* Cd3SbBrCl2 in Pm: HSE maximum zone-centre vibrational frequency of the computational cell 200.8 cm-1, E_mix (ref. Cd3SbBr3 and Cd3SbCl3, both Pm) 2.611 meV/atom
* Cd7S4TeSe2 in Cm: GGA-PBEsol maximum zone-centre vibrational frequency of the computational cell 285.5 cm-1, E_mix (ref. Cd7S4Se3 and Cd7S4Te3, both Imm2) 1.408 meV/atom